Simulation summary

Pd4Pt2Ge3 (Amm2) was studied in vdW-DF2 (remark: doubtful: the cell and its end members may not have kept one structure), where its excess enthalpy over a mechanical mixture of P-62m Pt2Ge and P-62m Pd2Ge equals -32.80 meV/atom.